{"compound": "Mg₂Rh₃Zr", "space_group": "P-3m1", "method": "DFT (r2SCAN)", "remark": "metallic, and in good metals electrons carry most of the heat", "bulk over shear modulus": 2.14, "longitudinal sound speed [km/s]": 5.51, "transverse sound speed [km/s]": 2.95, "mean sound speed [km/s]": 3.30, "Debye temperature [K]": 392, "minimum lattice thermal conductivity [W/(m K)]": 1.0}
{"compound": "MgTiIrAl", "space_group": "F-43m", "method": "DFT (r2SCAN)", "bulk over shear modulus": 2.01, "longitudinal sound speed [km/s]": 5.76, "transverse sound speed [km/s]": 3.15, "mean sound speed [km/s]": 3.51, "Debye temperature [K]": 424, "minimum lattice thermal conductivity [W/(m K)]": 1.1}
{"compound": "C32H32ClN4O4Ru2", "space_group": "I-4", "method": "r2SCAN+rVV10", "bulk over shear modulus": 2.65, "longitudinal sound speed [km/s]": 3.73, "transverse sound speed [km/s]": 1.87, "mean sound speed [km/s]": 2.09, "Debye temperature [K]": 293, "minimum lattice thermal conductivity [W/(m K)]": 0.92}
{"compound": "AuPd₆Ti", "space_group": "P4/mmm", "method": "DFT (r2SCAN)", "remark": "metallic, and in good metals electrons carry most of the heat", "bulk over shear modulus": 3.22, "longitudinal sound speed [km/s]": 4.65, "transverse sound speed [km/s]": 2.18, "mean sound speed [km/s]": 2.45, "Debye temperature [K]": 295, "minimum lattice thermal conductivity [W/(m K)]": 0.82}
{"compound": "BaPd3Al5", "space_group": "Cmcm", "method": "DFT (r2SCAN)", "remark": "metallic, and in good metals electrons carry most of the heat", "bulk over shear modulus": 2.36, "longitudinal sound speed [km/s]": 5.06, "transverse sound speed [km/s]": 2.63, "mean sound speed [km/s]": 2.94, "Debye temperature [K]": 326, "minimum lattice thermal conductivity [W/(m K)]": 0.80}
{"compound": "In₃MgY₂", "space_group": "Fmmm", "method": "DFT (r2SCAN)", "remark": "metallic, and in good metals electrons carry most of the heat", "bulk over shear modulus": 1.47, "longitudinal sound speed [km/s]": 4.42, "transverse sound speed [km/s]": 2.64, "mean sound speed [km/s]": 2.92, "Debye temperature [K]": 297, "minimum lattice thermal conductivity [W/(m K)]": 0.63}
{"compound": "AgCa₅O₆", "space_group": "C2/m", "method": "DFT (r2SCAN)", "bulk over shear modulus": 1.80, "longitudinal sound speed [km/s]": 6.96, "transverse sound speed [km/s]": 3.93, "mean sound speed [km/s]": 4.37, "Debye temperature [K]": 545, "minimum lattice thermal conductivity [W/(m K)]": 1.4}
{"compound": "ordered Ta₀.₇₅Nb₀.₂₅W", "space_group": "Pmmm", "method": "DFT (r2SCAN)", "remark": "metallic, and in good metals electrons carry most of the heat", "bulk over shear modulus": 3.44, "longitudinal sound speed [km/s]": 4.54, "transverse sound speed [km/s]": 2.08, "mean sound speed [km/s]": 2.34, "Debye temperature [K]": 272, "minimum lattice thermal conductivity [W/(m K)]": 0.74}
{"compound": "HfSn₄Ti₆", "space_group": "R-3m", "method": "DFT (r2SCAN)", "remark": "metallic, and in good metals electrons carry most of the heat", "bulk over shear modulus": 2.45, "longitudinal sound speed [km/s]": 4.82, "transverse sound speed [km/s]": 2.48, "mean sound speed [km/s]": 2.77, "Debye temperature [K]": 308, "minimum lattice thermal conductivity [W/(m K)]": 0.75}
{"compound": "B₄Co₂Cr", "space_group": "Immm", "method": "DFT (r2SCAN)", "remark": "metallic, and in good metals electrons carry most of the heat", "bulk over shear modulus": 1.59, "longitudinal sound speed [km/s]": 9.04, "transverse sound speed [km/s]": 5.29, "mean sound speed [km/s]": 5.86, "Debye temperature [K]": 890, "minimum lattice thermal conductivity [W/(m K)]": 2.8}
{"compound": "Al₄Si₆Y₃", "space_group": "P-3m1", "method": "DFT (r2SCAN)", "remark": "metallic, and in good metals electrons carry most of the heat", "bulk over shear modulus": 1.91, "longitudinal sound speed [km/s]": 6.41, "transverse sound speed [km/s]": 3.56, "mean sound speed [km/s]": 3.96, "Debye temperature [K]": 436, "minimum lattice thermal conductivity [W/(m K)]": 1.0}
{"compound": "CoGa₈Zr₂", "space_group": "P4/mmm", "method": "DFT (r2SCAN)", "remark": "metallic, and in good metals electrons carry most of the heat", "bulk over shear modulus": 2.14, "longitudinal sound speed [km/s]": 4.96, "transverse sound speed [km/s]": 2.66, "mean sound speed [km/s]": 2.97, "Debye temperature [K]": 349, "minimum lattice thermal conductivity [W/(m K)]": 0.89}
{"compound": "CoO₆Ta₂", "space_group": "P321", "method": "r2SCAN+U", "bulk over shear modulus": 2.12, "longitudinal sound speed [km/s]": 6.50, "transverse sound speed [km/s]": 3.49, "mean sound speed [km/s]": 3.90, "Debye temperature [K]": 521, "minimum lattice thermal conductivity [W/(m K)]": 1.5}
{"compound": "AlInNi₄Zr₂", "space_group": "P-3m1", "method": "DFT (r2SCAN)", "remark": "metallic, and in good metals electrons carry most of the heat", "bulk over shear modulus": 2.46, "longitudinal sound speed [km/s]": 5.59, "transverse sound speed [km/s]": 2.87, "mean sound speed [km/s]": 3.22, "Debye temperature [K]": 386, "minimum lattice thermal conductivity [W/(m K)]": 1.0}
{"compound": "BaAlF6", "space_group": "R-3m", "method": "DFT (r2SCAN)", "remark": "metallic, and in good metals electrons carry most of the heat", "bulk over shear modulus": 2.56, "longitudinal sound speed [km/s]": 4.68, "transverse sound speed [km/s]": 2.37, "mean sound speed [km/s]": 2.66, "Debye temperature [K]": 332, "minimum lattice thermal conductivity [W/(m K)]": 0.92}
{"compound": "NbPtRhTa", "space_group": "Pmmm", "method": "DFT (r2SCAN)", "remark": "metallic, and in good metals electrons carry most of the heat", "bulk over shear modulus": 2.38, "longitudinal sound speed [km/s]": 5.14, "transverse sound speed [km/s]": 2.67, "mean sound speed [km/s]": 2.99, "Debye temperature [K]": 354, "minimum lattice thermal conductivity [W/(m K)]": 0.92}